DFT results

Task: estimate the r²SCAN+rVV10 result for BuPO3H2 adsorbed on amorphous SiO2 with 4.1 OH per nm² (undissociated, 0.69 molecules/nm²) (remark: one small patch, and a learned potential made the glass; the surface is metastable, as it has a lower form).
Answer: d$_{min}$(H···O) for O-H···O hydrogen bonds donated by the surface 1.74 Å, largest change in P-O bond length on adsorption 0.032 Å and largest change in O-H bond length on adsorption 0.020 Å